Calculated properties

α-PbO2-type TiO2 with 1 Lu for Ti and 1 Ta for Ti in 16 formula units (lowest arrangement found, stress-free) was studied in DFT (LDA) (remark: the same calculation in r2SCAN+rVV10 missed its lab check; the rutile cell can't hold a distortion that may lower it; these methods wrongly put other TiO2 phases below rutile; the α-PbO2-type cell's phonons weren't tested), where its E_rel (rutile reference) equals -45.0 meV per formula unit. Within r2SCAN+rVV10, the anatase polymorph of TiO2 with substitution of 1 Ti by Sb and 1 O by N in every 16 formula units (energetically preferred among sampled configurations, mechanically free) (remark: this method missed its lab check; these methods wrongly put other TiO2 phases below rutile) is found to have an E_rel (rutile reference) of 12.8 meV per formula unit. La-doped anatase TiO2 with 1 La on the Ti sublattice and 1 Li at interstitial sites per 16 f.u. (energetically preferred among sampled configurations, mechanically free) was studied in HSE06 on r2SCAN+rVV10 geometries (remark: the same calculation in r2SCAN+rVV10 missed its lab check; the rutile cell is partly reconstructed; the rutile cell can't hold a distortion that may lower it; these methods wrongly put other TiO2 phases below rutile), where its E_rel (rutile reference) equals -118.7 meV per formula unit. Within DFT (LDA), α-PbO2-type TiO2 with 1 Pb for Ti and 2 Ta for Ti in 16 formula units (lowest arrangement found, stress-free) (remark: the same calculation in r2SCAN+rVV10 missed its lab check; the rutile cell can't hold a distortion that may lower it; the α-PbO2-type cell is partly reconstructed; these methods wrongly put other TiO2 phases below rutile; the α-PbO2-type cell's phonons weren't tested) is found to have an E_rel (rutile reference) of -64.4 meV per formula unit.